First-principles data

| compound | space group | system | theory | remark | result |
|---|---|---|---|---|---|
| bare TiN(100) | - | ordered monolayer of the phosphonic acid C6H7O3P (R-PO(OH)2 → RPO3H* + ½ H2, R = phenyl) | rev-vdW-DF2 | not checked against measurements; a small difference, which magnifies errors | differential reaction energy per molecule from 3.20 to 3.74 molecules/nm² (negative = favorable) -4.1 eV; differential reaction energy per molecule from 3.74 to 4.48 molecules/nm² (negative = favorable) -2.7 eV |
| amorphous In-Ga-Zn oxide (In:Ga:Zn = 4:2:3) | - | Ga atom (with a share of the trapped electrons; neighbours O at 1.87, 1.94, 1.97 and 2.32 Å; nearest metal In at 2.78 Å; 1.45 Å from the defect) at an O vacancy (charge 0; the missing O was bonded to 2 In and 1 Ga; nearest metals Ga at 1.4 Å, In at 1.8 Å, In at 2.3 Å, Zn at 2.7 Å and Zn at 3.4 Å) | DFT (r2SCAN) | such values missed their lab check; a learned potential made the glass; the sign means little, as η is near 1 | ⁷¹Ga quadrupole coupling constant (C_Q) -12.5 MHz; electric-field-gradient (EFG) asymmetry η 0.78 |
| triclinic Ge₄Se₃S | No. 2 | boron atom occupying a germanium lattice site (BGe), ordered alloy, Wyckoff site 2i with 3 Se neighbors at an average distance of 2.55 Å, chemical potentials of the pure elements | r2SCAN+rVV10 with HSE06 band edges | not checked against measurements | ΔHf (EF = E_VBM + Eg/2) 1.44 eV; energetically most favorable charge state, Fermi level halfway between VBM and CBM 1 e |
| 3R-MoS₂ | - | gallium atom occupying a molybdenum lattice site (GaMo), dopant-favourable growth limit, (Δμ_Ga, Δμ_Mo) = (-2.04, -2.97) eV with respect to the elements | r2SCAN+rVV10 with HSE06 band edges | an unsure finite-size correction; not checked against measurements | formation energy at the VBM for charge state -3 6.46 eV |
| La₂Si₂O₇ (amorphous) | - | reaction Si-O + H2O → Si-OH + H-O of one molecule with one Si-O bond, attack at Si with 4 O nearest neighbors, breaking a typical 1.64 Å bond to O, which has 1 Si and 2 La neighbors and bond angles of 95° and 118° with that bond | transition-state theory on r2SCAN+rVV10 | not checked against measurements; a learned potential made the glass; other bonds change too; the search is unsure in glasses with a metal; the highest of 3 saddles; rough, as the saddle's unstable mode wasn't resolved; a higher saddle may lie on the way; no tunnelling or back reaction | log10 of the reaction rate per bond in s⁻¹ at 400 °C, in equilibrium with the gas at 1 bar -4.3; log10 of the reaction rate per bond in s⁻¹ at 900 °C, in equilibrium with the gas at 1 bar -0.3 |
| tetragonal Al-Zr compound Al₃Zr | No. 139 | single Al self-diffusion hop by the vacancy mechanism, 4d Al site to a symmetry-equivalent site, d = 2.83 Å, Δr = (-0.5, -0.5, 0) in fractional coordinates, D0_23 | DFT (r2SCAN) | not checked against measurements | migration energy Em 0.70 eV |
| clean NiAl(110) | - | C atom (bonded to H, 2 C and Hf; one of 5 alike) of intact adsorbed HfCp(NMe2)3, adsorbate coverage of 1.08 per nm² | r2SCAN ΔSCF on r2SCAN+rVV10 geometries | not checked against measurements; the hole is probably overscreened in this small cell; a charge-transfer final state, so the main line may lie higher | core-level C 1s binding-energy shift (relative to C bonded to H, 2 C and Hf in gaseous HfCp(NMe2)3, after adding the adsorbate-free surface's work function) 0.31 eV; final-state (screening) part of the C 1s shift (relative to C bonded to H, 2 C and Hf in gaseous HfCp(NMe2)3, after adding the adsorbate-free surface's work function) -1.33 eV |
| amorphous 3:2:1 indium-gallium-zinc oxide | - | O atom (neighbours In at 2.05 Å (which has 5 O), In at 2.11 Å (4 O), In at 2.16 Å (5 O), Zn at 2.42 Å (4 O); 2.49 Å from the defect) at an O vacancy holding one H (charge 0; as H on metal; the missing O was bonded to 1 In, 1 Ga and 1 Zn; nearest metals Zn at 1.9 Å, Ga at 1.9 Å, In at 2.2 Å, Ga at 3.3 Å and Ga at 3.8 Å) | DFT (r2SCAN) | a learned potential made the glass; this form is never the stable one in HSE06 | local s spin magnetization inside the PAW sphere 0.006 electrons; spin-up minus spin-down p occupancy of the atom's PAW sphere 0.068 electrons |
| fragmentation pathway [SiF₂ClBr]⁺ → SiFClBr + [F]⁺ (gas phase) | - | - | ωB97M-V//ωB97X-D3(BJ) | not checked against measurements | dissociation energy at 0 K 12.87 eV |
| aqueous [CrO3Cl2]²⁻ | - | trigonal bipyramidal, singlet | ωB97M-V/SMD//B3LYP-D4 with no outer waters | - | net atomic charge of chromium from intrinsic atomic orbitals 1.31 e; average net charge per Cl ligand from IAO population analysis -0.69 e; average IAO charge per oxo ligand -0.65 e |
| reaction Rh(acac)(CO)2(g) + 19/2 O3(g) → Rh(s) + 3 CO2(g) + 4 CO(g) + 19/2 O2(g) + 7/2 H2O(g) | - | acac: acetylacetonate | rev-vdW-DF2 | this method missed its lab check, putting depositions too far uphill | electronic contribution to the reaction energy -28.28 eV; reaction free energy at 200 °C with each gas at 1 bar -35.04 eV; reaction free energy at 300 °C with each gas at 1 bar -36.42 eV; reaction free energy at 400 °C with each gas at 1 bar -37.78 eV |
| gas-phase reaction SnHBr3 → SnBr3 + H | - | - | ωB97M(2)//PBE0-D3(BJ) | - | bond dissociation enthalpy, ΔH_298 285.0 kJ/mol |